Relaxed structures from a DFT study of these cases:
- a 2-atom Pd cluster on monolayer MoTe2
- a single Pd adatom on monolayer MoTe2
- a 3-atom Pd cluster on monolayer MoTe2
- a 4-atom Pd cluster on monolayer MoTe2
- a 5-atom Pd cluster on monolayer MoTe2
- a 6-atom Pd cluster on monolayer MoTe2

They can include metastable forms and reference structures, such as a clean host or a free molecule. Learned potentials proposed many of the starting structures, and made any amorphous part.

A slab (Mo16Pd4Te32), relaxed in r2SCAN+rVV10:
52
Lattice="14.1584 0 0 7.0792 12.2615 0 0 0 22.1" pbc="T T F"
Te 1.774 1.029 1.953
Te 5.305 1.027 1.953
Te 3.541 4.085 1.98
Te 7.101 4.074 2.017
Te 14.139 4.076 2.016
Te 5.313 7.155 1.979
Te 8.84 7.152 1.953
Te 12.397 7.153 1.953
Te 15.927 7.154 1.98
Te 7.074 10.21 1.953
Te 10.616 10.216 1.975
Te 14.161 10.211 1.953
Te 17.698 10.244 2.017
Te 8.864 1.03 2.107
Te 12.375 1.031 2.109
Te 10.62 4.071 2.109
Mo 3.539 0.022 3.754
Mo 1.776 3.056 3.777
Mo 5.305 3.054 3.777
Mo 3.54 6.131 3.774
Mo 7.084 6.139 3.778
Mo 14.153 6.141 3.777
Mo 10.619 6.219 3.775
Mo 5.319 9.197 3.778
Mo 8.826 9.183 3.756
Mo 12.408 9.185 3.753
Mo 15.917 9.198 3.777
Mo 7.156 12.218 3.775
Mo 14.083 12.218 3.775
Mo 8.796 3.096 3.879
Mo 12.445 3.098 3.878
Mo 17.698 12.2 3.879
Te 10.617 10.217 5.525
Te 8.714 0.944 5.603
Te 12.522 0.946 5.604
Te 1.804 1.018 5.576
Te 5.274 1.016 5.575
Te 3.541 4.085 5.564
Te 10.62 4.241 5.604
Te 5.312 7.154 5.565
Te 8.834 7.184 5.577
Te 12.402 7.185 5.576
Te 15.927 7.155 5.564
Te 7.099 10.19 5.577
Te 14.136 10.189 5.575
Te 6.932 4.171 5.655
Te 14.309 4.174 5.654
Te 17.697 10.049 5.654
Pd 8.843 3.068 6.991
Pd 12.4 3.072 6.991
Pd 17.697 12.255 6.991
Pd 10.622 2.046 8.585

A slab (Mo16Pd4Te32), relaxed in r2SCAN+rVV10:
52
Lattice="14.1584 0 0 7.0792 12.2615 0 0 0 22.1" pbc="T T F"
Te 5.254 1.057 1.945
Te 15.931 7.088 1.945
Te 1.749 1.015 2.042
Te 8.898 1.06 2.011
Te 3.522 4.077 2.006
Te 7.065 4.09 1.983
Te 10.644 4.099 1.989
Te 14.142 4.073 2.041
Te 5.305 7.139 1.983
Te 12.388 7.119 1.973
Te 8.867 7.163 2.013
Te 7.101 10.234 1.989
Te 10.589 10.235 1.973
Te 14.162 10.219 2
Te 17.755 10.242 2.012
Te 12.362 1.007 2.091
Mo 7.038 0.127 3.712
Mo 12.304 9.147 3.739
Mo 16.017 9.098 3.714
Mo 1.77 3.066 3.823
Mo 5.29 3.054 3.793
Mo 8.867 3.133 3.779
Mo 12.36 3.076 3.842
Mo 7.072 6.127 3.771
Mo 10.649 6.114 3.8
Mo 17.679 6.12 3.793
Mo 14.164 6.155 3.804
Mo 5.377 9.178 3.779
Mo 8.85 9.231 3.8
Mo 7.074 12.231 3.842
Mo 10.643 12.255 3.804
Mo 17.665 12.243 3.875
Te 14.194 10.24 5.287
Te 1.783 1.014 5.606
Te 5.292 1.031 5.632
Te 8.733 1.151 5.594
Te 3.543 4.089 5.604
Te 7.062 4.114 5.572
Te 10.606 4.109 5.626
Te 14.158 4.102 5.606
Te 5.324 7.125 5.573
Te 12.395 7.145 5.628
Te 15.927 7.131 5.633
Te 8.853 7.155 5.562
Te 17.752 10.054 5.595
Te 7.093 10.196 5.626
Te 10.616 10.227 5.628
Te 12.42 1.04 5.683
Pd 17.48 12.137 6.993
Pd 12.749 9.404 7.143
Pd 15.705 9.468 7.186
Pd 14.289 11.928 7.191

A slab (Mo16Pd4Te32), relaxed in r2SCAN+rVV10:
52
Lattice="14.1584 0 0 7.0792 12.2615 0 0 0 22.1" pbc="T T F"
Te 17.698 10.143 1.914
Te 1.796 1.034 1.988
Te 5.292 1.031 1.99
Te 8.848 1.034 2.016
Te 12.451 1.053 1.997
Te 3.516 4.076 2.027
Te 7.039 4.113 1.973
Te 10.655 4.117 2.038
Te 5.293 7.135 1.99
Te 15.907 7.136 2.031
Te 8.842 7.155 1.978
Te 12.409 7.166 1.994
Te 7.082 10.206 1.974
Te 10.64 10.229 2.013
Te 14.156 10.201 1.984
Te 14.124 4.071 2.091
Mo 17.798 12.15 3.685
Mo 3.54 0.029 3.805
Mo 1.765 3.037 3.834
Mo 5.315 3.06 3.805
Mo 8.816 3.181 3.759
Mo 3.538 6.126 3.808
Mo 7.063 6.135 3.788
Mo 14.131 6.143 3.839
Mo 10.633 6.2 3.788
Mo 8.846 9.189 3.768
Mo 12.418 9.185 3.804
Mo 15.94 9.218 3.791
Mo 19.444 9.184 3.768
Mo 7.14 12.247 3.772
Mo 14.089 12.218 3.769
Mo 12.355 3.039 3.882
Te 8.943 1.012 5.313
Te 12.414 0.835 5.592
Te 1.773 1 5.62
Te 5.295 1.04 5.637
Te 3.538 4.086 5.603
Te 7.008 4.13 5.634
Te 10.524 4.232 5.628
Te 5.304 7.167 5.588
Te 8.829 7.183 5.578
Te 12.381 7.178 5.627
Te 15.935 7.17 5.596
Te 7.088 10.188 5.558
Te 10.62 10.219 5.567
Te 14.173 10.194 5.638
Te 17.706 10.206 5.596
Te 14.199 4.107 5.68
Pd 12.216 2.924 6.986
Pd 7.416 0.212 7.104
Pd 8.808 2.846 7.089
Pd 10.387 0.597 7.374

A slab (Mo16Pd4Te32), relaxed in r2SCAN+rVV10:
52
Lattice="14.1584 0 0 7.0792 12.2615 0 0 0 22.1" pbc="T T F"
Te 1.777 1.02 2.003
Te 5.308 1.023 1.99
Te 8.851 1.023 1.99
Te 12.382 1.02 2.003
Te 3.545 4.082 2.003
Te 7.079 4.087 1.961
Te 10.614 4.082 2.003
Te 5.301 7.148 1.991
Te 8.858 7.148 1.991
Te 12.391 7.16 2.003
Te 15.926 7.16 2.003
Te 7.079 10.228 1.991
Te 10.619 10.218 1.962
Te 14.159 10.216 1.99
Te 17.698 10.218 1.961
Te 14.158 4.087 2.156
Mo 7.079 0 3.777
Mo 14.159 0.005 3.799
Mo 1.893 2.994 3.844
Mo 12.265 2.994 3.844
Mo 5.333 3.083 3.779
Mo 8.826 3.083 3.779
Mo 7.08 6.116 3.773
Mo 10.623 6.128 3.799
Mo 17.693 6.128 3.799
Mo 14.158 6.273 3.844
Mo 8.861 9.203 3.773
Mo 12.362 9.207 3.779
Mo 15.955 9.208 3.779
Mo 19.455 9.204 3.773
Mo 10.615 12.233 3.779
Mo 17.702 12.233 3.779
Te 14.158 4.087 5.397
Te 1.792 0.892 5.646
Te 12.367 0.892 5.646
Te 5.311 1.021 5.561
Te 8.847 1.021 5.561
Te 3.663 4.133 5.646
Te 7.079 4.091 5.587
Te 10.495 4.133 5.646
Te 5.332 7.166 5.568
Te 8.826 7.166 5.568
Te 12.287 7.236 5.646
Te 16.03 7.236 5.646
Te 7.079 10.192 5.568
Te 10.616 10.216 5.586
Te 14.159 10.22 5.561
Te 17.701 10.216 5.587
Pd 12.494 3.126 6.999
Pd 15.823 3.127 6.999
Pd 14.159 6.009 6.998
Pd 14.158 4.087 8.773

A slab (Mo16Pd4Te32), relaxed in r2SCAN+rVV10:
52
Lattice="14.1584 0 0 7.0792 12.2615 0 0 0 22.1" pbc="T T F"
Te 1.768 1.023 1.992
Te 5.312 1.023 1.993
Te 8.841 1.016 2
Te 12.396 1.016 2
Te 3.539 4.087 1.964
Te 7.07 4.083 2
Te 14.167 4.082 2.001
Te 5.318 7.147 1.995
Te 15.919 7.147 1.995
Te 8.848 7.162 2
Te 12.389 7.162 2.001
Te 7.079 10.218 1.965
Te 10.619 10.216 1.992
Te 14.158 10.218 1.964
Te 17.698 10.228 1.995
Te 10.619 4.087 2.147
Mo 3.54 0 3.779
Mo 10.619 0.009 3.8
Mo 8.722 2.992 3.835
Mo 12.515 2.992 3.836
Mo 1.792 3.084 3.78
Mo 5.287 3.084 3.78
Mo 3.539 6.115 3.776
Mo 7.087 6.126 3.8
Mo 14.15 6.126 3.8
Mo 10.619 6.277 3.836
Mo 5.323 9.204 3.776
Mo 8.822 9.207 3.78
Mo 12.416 9.206 3.781
Mo 15.915 9.203 3.776
Mo 7.075 12.233 3.78
Mo 14.163 12.233 3.78
Te 10.619 4.087 5.371
Te 8.828 0.899 5.647
Te 12.41 0.898 5.647
Te 1.772 1.021 5.562
Te 5.308 1.021 5.562
Te 3.539 4.091 5.589
Te 6.962 4.13 5.647
Te 14.276 4.129 5.647
Te 5.289 7.164 5.569
Te 8.753 7.233 5.647
Te 12.484 7.233 5.647
Te 15.948 7.164 5.569
Te 7.076 10.216 5.589
Te 10.619 10.22 5.562
Te 14.162 10.216 5.589
Te 17.698 10.195 5.57
Pd 8.979 3.141 7.003
Pd 12.259 3.138 7.001
Pd 10.617 5.982 7.001
Pd 10.619 4.087 8.807

A slab (Mo16Pd4Te32, net moment 2 μB), relaxed in r2SCAN+rVV10:
52
Lattice="14.1584 0 0 7.0792 12.2615 0 0 0 22.1" pbc="T T F"
Te 1.792 0.946 1.781
Te 3.617 4.106 1.78
Te 5.326 1.012 1.944
Te 8.876 0.996 1.916
Te 7.114 4.088 1.894
Te 8.882 7.134 1.919
Te 10.635 10.188 1.894
Te 14.193 10.208 1.917
Te 12.394 1.068 1.966
Te 10.674 4.043 2.005
Te 14.199 4.064 1.975
Te 5.322 7.144 1.952
Te 12.454 7.127 2.005
Te 15.89 7.124 1.966
Te 7.092 10.212 1.953
Te 17.698 10.218 1.963
Mo 1.957 2.958 3.533
Mo 0.045 0.048 3.704
Mo 8.807 3.012 3.715
Mo 5.309 3.125 3.679
Mo 3.522 6.068 3.703
Mo 7.122 6.111 3.721
Mo 5.313 9.194 3.741
Mo 8.889 9.169 3.721
Mo 12.413 9.259 3.716
Mo 10.568 12.232 3.679
Mo 14.206 12.234 3.72
Mo 10.628 0.013 3.755
Mo 12.475 3.045 3.807
Mo 10.611 6.135 3.75
Mo 14.219 6.066 3.806
Mo 15.921 9.182 3.755
Pd 14.528 3.873 5.326
Te 5.296 1.03 5.438
Te 8.844 1.005 5.549
Te 1.771 1.086 5.491
Te 3.487 4.055 5.491
Te 7.056 4.071 5.516
Te 10.568 4.065 5.498
Te 5.318 7.116 5.493
Te 12.382 7.207 5.497
Te 7.115 10.229 5.493
Te 10.621 10.246 5.517
Te 14.17 10.23 5.548
Te 17.707 10.212 5.537
Te 12.454 0.96 5.589
Te 16.014 7.127 5.587
Te 8.838 7.159 5.554
Pd 12.547 3.182 6.953
Pd 14.137 5.936 6.952
Pd 11.4 5.681 7.455
Te 13.268 4.602 8.984

A slab (Mo16Pd4Te32), relaxed in PBEsol:
52
Lattice="13.9651 0 0 6.9826 12.0942 0 0 0 21.7983" pbc="T T F"
Te 1.77 1.024 1.923
Te 5.205 1.028 1.904
Te 12.282 1.032 1.945
Te 6.922 4.07 1.879
Te 10.525 4.073 1.947
Te 5.218 7.045 1.946
Te 8.711 7.056 1.92
Te 12.247 7.068 1.923
Te 13.967 10.04 1.902
Te 17.458 10.004 1.875
Te 6.974 10.064 1.924
Te 8.733 1.011 1.956
Te 3.469 4.022 1.989
Te 13.938 4.016 2.033
Te 15.692 7.041 1.992
Te 10.496 10.092 1.957
Mo 3.494 0.045 3.75
Mo 8.685 3.171 3.661
Mo 6.959 6.034 3.743
Mo 10.496 6.119 3.725
Mo 8.721 9.065 3.716
Mo 12.261 9.052 3.748
Mo 19.174 9.058 3.744
Mo 13.864 12.034 3.683
Mo 17.564 11.979 3.656
Mo 7.055 12.081 3.727
Mo 1.735 2.986 3.793
Mo 5.269 3.011 3.754
Mo 12.18 2.999 3.822
Mo 3.496 6.048 3.775
Mo 13.926 6.056 3.794
Mo 15.717 9.107 3.755
Te 8.768 1.025 5.209
Te 12.277 0.835 5.546
Te 10.361 4.172 5.548
Te 8.711 7.084 5.528
Te 6.998 10.049 5.526
Te 10.479 10.081 5.512
Te 1.761 0.983 5.591
Te 5.24 1.015 5.59
Te 3.504 4.02 5.561
Te 6.961 4.043 5.601
Te 13.988 4.044 5.643
Te 5.241 7.058 5.567
Te 12.205 7.082 5.59
Te 15.708 7.071 5.56
Te 13.972 10.075 5.593
Te 17.454 10.061 5.602
Pd 11.984 2.884 6.963
Pd 7.35 0.207 7.093
Pd 10.251 0.273 7.14
Pd 8.833 2.708 7.116

A slab (Mo16Pd4Te32), relaxed in rev-vdW-DF2:
52
Lattice="14.1524 0 0 7.0762 12.2564 0 0 0 22.0907" pbc="T T F"
Te 17.692 10.14 1.901
Te 1.792 1.033 1.97
Te 5.279 1.037 1.955
Te 8.851 1.035 1.995
Te 12.444 1.051 1.986
Te 3.514 4.075 2.016
Te 7.035 4.113 1.954
Te 10.651 4.116 2.023
Te 5.292 7.134 1.979
Te 15.902 7.132 2.019
Te 8.838 7.151 1.965
Te 12.403 7.161 1.975
Te 7.077 10.203 1.962
Te 10.634 10.225 1.997
Te 14.151 10.185 1.951
Te 14.12 4.069 2.077
Mo 17.784 12.144 3.69
Mo 14.076 12.211 3.738
Mo 3.542 0.034 3.8
Mo 1.763 3.031 3.835
Mo 5.317 3.052 3.802
Mo 8.808 3.177 3.758
Mo 3.538 6.125 3.813
Mo 7.06 6.131 3.792
Mo 14.122 6.141 3.839
Mo 10.631 6.199 3.788
Mo 8.841 9.186 3.769
Mo 12.417 9.181 3.799
Mo 15.93 9.219 3.79
Mo 19.436 9.181 3.774
Mo 7.14 12.243 3.776
Mo 12.351 3.039 3.884
Te 8.91 1.002 5.323
Te 12.407 0.841 5.602
Te 1.779 0.999 5.639
Te 5.319 1.025 5.64
Te 3.541 4.078 5.618
Te 7.011 4.122 5.649
Te 10.518 4.224 5.633
Te 5.302 7.163 5.61
Te 8.827 7.181 5.594
Te 12.377 7.18 5.644
Te 15.925 7.171 5.611
Te 7.087 10.184 5.577
Te 10.618 10.216 5.576
Te 14.166 10.218 5.638
Te 17.695 10.202 5.62
Te 14.194 4.107 5.695
Pd 12.208 2.927 7.038
Pd 8.822 2.834 7.15
Pd 7.458 0.236 7.228
Pd 10.393 0.535 7.392

A slab (Mo16Pd4Te32), relaxed in PBEsol:
52
Lattice="13.9651 0 0 6.9826 12.0942 0 0 0 21.7983" pbc="T T F"
Te 1.754 1 1.931
Te 5.231 1.011 1.937
Te 8.734 1.011 1.937
Te 12.211 1 1.931
Te 3.502 4.028 1.931
Te 6.983 4.03 1.898
Te 10.463 4.028 1.931
Te 5.226 7.049 1.939
Te 8.738 7.049 1.94
Te 12.217 7.066 1.931
Te 15.713 7.066 1.931
Te 6.982 10.09 1.94
Te 10.475 10.079 1.898
Te 13.965 10.072 1.937
Te 17.456 10.079 1.898
Te 13.965 4.031 2.112
Mo 6.983 0 3.726
Mo 13.965 0.023 3.749
Mo 5.26 3.053 3.729
Mo 8.706 3.053 3.729
Mo 6.982 6.024 3.724
Mo 10.494 6.035 3.749
Mo 17.436 6.035 3.749
Mo 8.749 9.082 3.724
Mo 12.183 9.076 3.729
Mo 15.747 9.076 3.729
Mo 19.182 9.082 3.724
Mo 10.46 12.06 3.729
Mo 17.47 12.06 3.729
Mo 1.903 2.933 3.787
Mo 12.063 2.933 3.787
Mo 13.965 6.229 3.787
Te 13.965 4.032 5.264
Te 5.236 1.008 5.514
Te 8.729 1.008 5.514
Te 5.256 7.066 5.522
Te 8.708 7.066 5.523
Te 6.982 10.056 5.522
Te 13.965 10.078 5.514
Te 1.766 0.875 5.615
Te 12.199 0.875 5.616
Te 6.983 4.035 5.553
Te 3.616 4.08 5.615
Te 10.349 4.08 5.616
Te 12.115 7.139 5.615
Te 15.815 7.139 5.615
Te 10.471 10.077 5.553
Te 17.459 10.077 5.553
Pd 12.37 3.11 6.951
Pd 15.561 3.11 6.95
Pd 13.965 5.875 6.951
Pd 13.966 4.032 8.787

A slab (Mo16Pd4Te32), relaxed in rev-vdW-DF2:
52
Lattice="14.1524 0 0 7.0762 12.2564 0 0 0 22.0907" pbc="T T F"
Te 7.076 4.085 1.945
Te 10.615 10.214 1.945
Te 17.69 10.214 1.945
Te 1.778 1.014 1.977
Te 5.303 1.024 1.979
Te 8.85 1.024 1.979
Te 12.374 1.014 1.977
Te 3.549 4.082 1.977
Te 10.603 4.081 1.977
Te 5.298 7.144 1.983
Te 8.855 7.144 1.983
Te 12.381 7.161 1.977
Te 15.924 7.161 1.977
Te 7.076 10.225 1.983
Te 14.152 10.209 1.979
Te 14.152 4.085 2.142
Mo 7.076 0 3.776
Mo 14.152 0.021 3.798
Mo 1.915 2.98 3.835
Mo 12.237 2.98 3.835
Mo 5.33 3.09 3.78
Mo 8.823 3.09 3.78
Mo 7.076 6.107 3.776
Mo 10.632 6.118 3.798
Mo 17.673 6.118 3.799
Mo 14.153 6.297 3.835
Mo 8.864 9.203 3.776
Mo 12.35 9.199 3.78
Mo 15.955 9.199 3.779
Mo 19.441 9.203 3.776
Mo 10.604 12.224 3.78
Mo 17.702 12.224 3.78
Te 14.153 4.085 5.341
Te 5.308 1.021 5.573
Te 8.845 1.021 5.573
Te 7.076 4.089 5.609
Te 5.325 7.16 5.581
Te 8.827 7.16 5.581
Te 7.076 10.193 5.581
Te 10.611 10.212 5.609
Te 14.153 10.214 5.573
Te 17.693 10.212 5.609
Te 1.789 0.898 5.667
Te 12.363 0.898 5.667
Te 3.655 4.13 5.667
Te 10.497 4.13 5.667
Te 12.287 7.229 5.667
Te 16.018 7.229 5.667
Pd 12.54 3.154 7.045
Pd 15.765 3.154 7.046
Pd 14.152 5.947 7.046
Pd 14.152 4.085 8.908

A slab (Mo16Pd5Te32), relaxed in r2SCAN+rVV10:
53
Lattice="14.1584 0 0 7.0792 12.2615 0 0 0 22.1" pbc="T T F"
Te 5.298 1.032 1.942
Te 14.161 10.203 1.942
Te 1.775 1.029 1.96
Te 3.533 4.08 1.993
Te 7.086 4.084 2.005
Te 14.133 4.073 2.027
Te 5.304 7.15 1.966
Te 8.843 7.15 1.958
Te 12.398 7.153 1.96
Te 15.918 7.15 1.993
Te 7.074 10.214 1.958
Te 10.622 10.22 1.982
Te 17.699 10.225 2.004
Te 8.87 1.034 2.122
Te 12.392 1.03 2.093
Te 10.628 4.086 2.093
Mo 3.547 0.03 3.759
Mo 5.307 3.043 3.782
Mo 1.767 3.051 3.789
Mo 3.543 6.133 3.778
Mo 7.068 6.144 3.772
Mo 14.145 6.135 3.789
Mo 10.625 6.211 3.782
Mo 5.315 9.18 3.772
Mo 8.83 9.185 3.754
Mo 12.418 9.187 3.759
Mo 15.908 9.205 3.781
Mo 7.152 12.227 3.782
Mo 14.057 12.203 3.761
Mo 12.426 3.087 3.879
Mo 8.801 3.151 3.864
Mo 17.748 12.178 3.864
Te 8.745 0.962 5.482
Te 10.618 10.218 5.527
Te 12.535 0.947 5.633
Te 1.81 1.014 5.587
Te 5.287 1.012 5.595
Te 3.536 4.083 5.569
Te 6.921 4.185 5.648
Te 10.627 4.252 5.633
Te 5.309 7.152 5.572
Te 8.828 7.184 5.572
Te 12.402 7.191 5.587
Te 15.924 7.152 5.569
Te 17.703 10.032 5.648
Te 7.096 10.184 5.573
Te 14.139 10.204 5.594
Te 14.279 4.156 5.663
Pd 8.808 3.061 6.971
Pd 17.673 12.228 6.971
Pd 12.376 3.058 7.055
Pd 8.085 0.581 7.881
Pd 10.504 1.977 8.605

A slab (Mo16Pd5Te32), relaxed in r2SCAN+rVV10:
53
Lattice="14.1584 0 0 7.0792 12.2615 0 0 0 22.1" pbc="T T F"
Te 5.349 1.036 1.942
Te 12.392 7.14 1.948
Te 10.621 10.182 1.943
Te 8.873 1.022 1.953
Te 12.406 1.012 2.046
Te 3.502 4.081 2.044
Te 7.062 4.096 1.982
Te 10.607 4.093 1.968
Te 14.167 4.082 2.047
Te 15.942 7.139 1.994
Te 5.298 7.158 2
Te 8.831 7.162 1.983
Te 14.179 10.205 1.966
Te 17.714 10.213 1.994
Te 7.065 10.256 2.043
Te 1.756 1.037 2.147
Mo 7.112 0.009 3.743
Mo 12.39 9.169 3.745
Mo 10.747 12.192 3.744
Mo 5.309 3.055 3.783
Mo 8.838 3.062 3.763
Mo 12.34 3.085 3.797
Mo 3.549 6.133 3.81
Mo 7.071 6.133 3.786
Mo 10.618 6.142 3.762
Mo 14.14 6.165 3.782
Mo 5.31 9.187 3.808
Mo 8.851 9.201 3.784
Mo 15.941 9.186 3.777
Mo 17.674 12.259 3.788
Mo 15.925 3.139 3.901
Mo 21.186 12.232 3.902
Te 1.949 0.931 5.532
Te 14.162 10.214 5.536
Te 5.377 1.016 5.569
Te 8.83 1.026 5.57
Te 12.241 1.1 5.636
Te 7.083 4.082 5.569
Te 10.558 4.121 5.572
Te 13.992 4.193 5.622
Te 5.316 7.148 5.603
Te 8.854 7.147 5.568
Te 12.37 7.177 5.57
Te 15.921 7.157 5.584
Te 10.646 10.162 5.565
Te 17.688 10.216 5.585
Te 3.633 4.121 5.686
Te 7.083 10.116 5.674
Pd 14.195 0.182 7.011
Pd 15.737 2.974 6.992
Pd 3.782 1.597 7.521
Pd 9.599 11.501 7.52
Pd 1.475 1.245 8.986

A slab (Mo16Pd5Te32), relaxed in r2SCAN+rVV10:
53
Lattice="14.1584 0 0 7.0792 12.2615 0 0 0 22.1" pbc="T T F"
Te 17.703 10.191 1.941
Te 1.776 1.023 1.988
Te 5.29 1.032 1.979
Te 12.412 1.049 2.042
Te 3.531 4.074 1.993
Te 7.09 4.083 2.032
Te 5.309 7.137 1.97
Te 15.918 7.133 1.986
Te 8.849 7.157 1.961
Te 12.395 7.151 1.966
Te 7.086 10.223 1.964
Te 10.624 10.232 1.984
Te 14.153 10.204 1.952
Te 8.85 1.053 2.059
Te 10.629 4.078 2.111
Te 14.126 4.064 2.065
Mo 5.311 9.182 3.75
Mo 3.538 0.018 3.79
Mo 1.782 3.048 3.806
Mo 5.295 3.06 3.798
Mo 3.539 6.123 3.781
Mo 14.144 6.149 3.8
Mo 7.081 6.158 3.781
Mo 10.622 6.213 3.788
Mo 8.844 9.189 3.758
Mo 12.402 9.181 3.761
Mo 15.929 9.197 3.754
Mo 7.116 12.245 3.788
Mo 14.108 12.221 3.759
Mo 17.733 12.189 3.759
Mo 12.406 3.044 3.902
Mo 8.815 3.104 3.874
Te 8.853 0.913 5.53
Te 10.621 10.213 5.549
Te 12.386 0.861 5.629
Te 1.776 1.011 5.602
Te 5.322 1.029 5.602
Te 3.536 4.092 5.592
Te 6.946 4.181 5.64
Te 10.611 4.255 5.64
Te 5.3 7.17 5.568
Te 8.834 7.192 5.582
Te 12.399 7.191 5.596
Te 15.936 7.176 5.568
Te 7.091 10.186 5.559
Te 14.159 10.2 5.584
Te 17.701 10.161 5.578
Te 14.272 4.151 5.659
Pd 12.365 3.003 6.997
Pd 8.813 3.062 7.007
Pd 15.977 11.152 7.343
Pd 7.195 0.945 7.528
Pd 10.501 1.037 7.589

A slab (Mo16Pd5Te32), relaxed in r2SCAN+rVV10:
53
Lattice="14.1584 0 0 7.0792 12.2615 0 0 0 22.1" pbc="T T F"
Te 8.835 7.158 1.941
Te 12.404 7.158 1.94
Te 1.774 1.026 1.953
Te 5.306 1.026 1.953
Te 3.54 4.094 1.973
Te 7.085 4.081 2.004
Te 14.151 4.081 2.003
Te 5.312 7.165 1.996
Te 15.925 7.165 1.996
Te 7.077 10.209 1.958
Te 10.619 10.21 1.986
Te 14.162 10.209 1.959
Te 17.698 10.254 2.034
Te 8.854 1.016 2.097
Te 12.383 1.015 2.098
Te 10.619 4.063 2.123
Mo 3.54 0.026 3.752
Mo 1.781 3.063 3.771
Mo 5.297 3.061 3.772
Mo 3.54 6.13 3.781
Mo 7.098 6.141 3.78
Mo 14.14 6.14 3.78
Mo 10.619 6.25 3.759
Mo 5.323 9.212 3.791
Mo 8.819 9.171 3.76
Mo 12.418 9.17 3.76
Mo 15.916 9.211 3.792
Mo 7.155 12.212 3.78
Mo 14.083 12.214 3.779
Mo 8.75 3.069 3.865
Mo 12.488 3.069 3.865
Mo 17.696 12.222 3.888
Te 10.618 4.21 5.483
Te 10.619 10.216 5.52
Te 8.697 0.939 5.624
Te 12.539 0.938 5.624
Te 1.81 1.022 5.573
Te 5.27 1.022 5.574
Te 3.539 4.086 5.569
Te 6.919 4.173 5.648
Te 14.319 4.173 5.648
Te 5.314 7.159 5.568
Te 8.846 7.173 5.593
Te 12.392 7.173 5.594
Te 15.924 7.158 5.568
Te 7.108 10.189 5.589
Te 14.13 10.189 5.587
Te 17.699 10.084 5.667
Pd 10.618 0.042 7.027
Pd 8.841 3.095 6.974
Pd 12.397 3.096 6.972
Pd 10.619 4.968 7.884
Pd 10.62 2.173 8.613

A slab (Mo16Pd5Te32), relaxed in r2SCAN+rVV10:
53
Lattice="14.1584 0 0 7.0792 12.2615 0 0 0 22.1" pbc="T T F"
Te 1.77 1.016 1.988
Te 5.309 1.016 1.989
Te 8.83 1.015 2.005
Te 12.408 1.016 2.004
Te 3.539 4.089 1.953
Te 7.067 4.09 1.997
Te 14.17 4.089 1.997
Te 5.318 7.157 1.991
Te 8.853 7.158 1.995
Te 12.384 7.158 1.995
Te 15.92 7.157 1.991
Te 7.088 10.213 1.97
Te 10.619 10.21 2.007
Te 14.15 10.213 1.968
Te 17.698 10.231 1.986
Te 10.619 4.069 2.157
Mo 3.539 0.006 3.784
Mo 10.62 0.008 3.791
Mo 8.7 2.986 3.842
Mo 12.537 2.986 3.843
Mo 1.797 3.08 3.771
Mo 5.282 3.082 3.771
Mo 3.54 6.116 3.769
Mo 7.091 6.141 3.795
Mo 14.146 6.14 3.795
Mo 10.618 6.268 3.836
Mo 5.317 9.212 3.775
Mo 8.823 9.189 3.789
Mo 12.416 9.189 3.789
Mo 15.92 9.214 3.775
Mo 7.084 12.23 3.782
Mo 14.154 12.228 3.782
Te 10.619 4.067 5.347
Te 1.771 1.027 5.566
Te 5.308 1.027 5.566
Te 3.54 4.09 5.581
Te 6.916 4.166 5.639
Te 14.321 4.166 5.638
Te 5.286 7.175 5.565
Te 15.952 7.175 5.564
Te 7.078 10.21 5.592
Te 10.619 10.218 5.564
Te 14.16 10.21 5.593
Te 17.698 10.206 5.572
Te 8.837 0.901 5.665
Te 12.401 0.901 5.666
Te 8.77 7.21 5.66
Te 12.468 7.21 5.659
Pd 8.881 3.202 6.971
Pd 12.357 3.201 6.969
Pd 10.62 5.867 7.056
Pd 10.618 1.274 7.655
Pd 10.619 3.892 8.845

A slab (Mo16Pd5Te32), relaxed in PBEsol:
53
Lattice="13.9651 0 0 6.9826 12.0942 0 0 0 21.7983" pbc="T T F"
Te 1.752 1.008 1.925
Te 5.216 1.019 1.915
Te 3.482 4.018 1.93
Te 5.237 7.04 1.912
Te 15.7 7.036 1.926
Te 8.727 7.059 1.896
Te 12.225 7.056 1.903
Te 17.462 10.049 1.877
Te 6.988 10.084 1.905
Te 10.48 10.092 1.925
Te 13.959 10.064 1.888
Te 8.729 1.039 2.006
Te 12.244 1.037 1.981
Te 6.993 4.027 1.969
Te 13.933 4.008 2.002
Te 10.486 4.021 2.057
Mo 3.49 0.019 3.738
Mo 5.222 3.018 3.745
Mo 3.491 6.038 3.728
Mo 6.99 6.074 3.73
Mo 10.475 6.137 3.735
Mo 13.948 6.065 3.748
Mo 5.236 9.06 3.7
Mo 8.723 9.061 3.705
Mo 12.235 9.057 3.71
Mo 15.712 9.075 3.702
Mo 13.909 12.05 3.707
Mo 17.495 12.015 3.709
Mo 7.02 12.079 3.737
Mo 1.757 3.005 3.753
Mo 8.688 3.066 3.827
Mo 12.244 3.001 3.854
Te 8.731 0.894 5.478
Te 3.486 4.036 5.55
Te 5.227 7.072 5.524
Te 8.712 7.097 5.544
Te 15.719 7.079 5.523
Te 6.997 10.046 5.517
Te 17.457 10.019 5.542
Te 10.475 10.073 5.505
Te 13.967 10.061 5.545
Te 12.217 0.841 5.585
Te 1.752 0.997 5.561
Te 5.249 1.016 5.559
Te 6.842 4.128 5.599
Te 14.088 4.1 5.617
Te 10.469 4.204 5.586
Te 12.23 7.095 5.555
Pd 8.695 3.028 6.97
Pd 12.202 2.967 6.958
Pd 15.754 10.967 7.311
Pd 7.08 0.916 7.478
Pd 10.362 1.003 7.538
